Simulation summary

At the harmonic transition-state theory on RPBE//rev-vdW-DF2 level, the elementary step N2H4* → NH2NH* + H* on Br-covered Mo(110) with 3.6 preadsorbed Br atoms per nm² (in-plane cell area 1.12 nm²) shows a log10 of the forward rate constant in s⁻¹ at 200 °C of 7.9, a log10 of the forward rate constant in s⁻¹ at 300 °C of 8.8, a log10 of the forward rate constant in s⁻¹ at 400 °C of 9.5 and a log₁₀(k_−1/s⁻¹), reverse step, per site with θ = 1 for each reacting adsorbate, T = 300 °C of 0.3.